{"formula": "hexagonal YMgIn", "sg": "P63/mmc", "xc": "DFT (r2SCAN)", "E_form [eV atom⁻¹]": -0.46}
{"formula": "TiWTc2", "sg": "Fm-3m", "xc": "DFT (r2SCAN)", "E_form [eV atom⁻¹]": -0.45}